DFT results

r2SCAN predicts that a thin (100)-oriented layer of copper niobate (thickness: approx. 11 Å, indexing: ordered cell, substitution: Se for outermost O) has a work function φ of 5.69 eV.

WC predicts that the Hg$_{\mathrm{Cd}}$ defect in tetragonal copper cadmium germanium selenide (1 of 5 replaced) (remark: doubtful: it includes the strain energy of another functional's geometry) has a ΔE$_{sub}$ of 0.63 eV.

PBEsol predicts that the Sc$_{3}$Ag$_{2}$Ga$_{4}$(0 0 1) surface (space group C2/m, #12) (21.8-Å-thick slab) has a work function φ of 4.12 eV.

PET-OMat-S (machine-learned potential) predicts that the WCoPt(1 1 0) surface (space group Imm2, #44) (10.9-Å-thick slab) has a surface energy of 2.16 J/m².

HLE16 predicts that a sheet of Hf3PtS8 has an electron affinity (EA) of 6.64 eV.

EV93 gives an atomically thin sheet of HfPt$_{2}$Se$_{3}$Te$_{3}$ (space group Cm, #8) (layer count 1) (remark: doubtful) an electron affinity (EA) of 3.96 eV.

PET-OMat-S (machine-learned potential) gives the V$_{\mathrm{In}}^{0}$ defect in Mg$_{2}$Ni$_{3}$In (space group P6$_{3}$/mmc, #194) (36-atom cell, μ$_{i}$ = μ$_{i}$(pure element)) an energy of formation of 1.77 eV.

r2SCAN+SOC predicts that the LaPd$_{2}$Sn$_{2}$(1 0 0) surface (space group C2/m, #12) (8.4-Å-thick slab) (remark: doubtful: it includes the strain energy of another functional's geometry) has a surface energy of 1.11 J/m².

PBEsol predicts that the Ag$_{\mathrm{Li}}^{0}$ defect in LiSr$_{2}$AgO$_{4}$ (space group P4/mmm, #123) (32-atom cell, μ$_{i}$ = μ$_{i}$(pure element)) has an energy of formation of 3.19 eV.

HSE06 gives Ba$_{2}$CaMgGe$_{2}$ (space group Pmc2$_{1}$, #26) a mean Mg–neighbor distance (4 nearest neighbors) of 3.012 Å.

r2SCAN+rVV10+SOC gives Pd substituting for Pt (8-fold site) in Pt2Te (space group C2/m) (1 in 24) (remark: doubtful: it includes the strain energy of another functional's geometry) a ΔE$_{sub}$ of -0.24 eV.

PBEsol predicts that ScHfZn$_{2}$ (space group P4/mmm, #123) has an average DOS within approximately ±0.2 eV of the Fermi level of 0.819 states/eV per atom, an average electron speed at the Fermi level of 2.655 10⁵ m/s, a modulus of rigidity (Hill average) of 46.82 GPa, an E$_{VRH}$ of 122.0 GPa, an elastic stiffness constant C$_{11}$ of 132.2 GPa and an elastic stiffness constant C$_{12}$ of 87.17 GPa.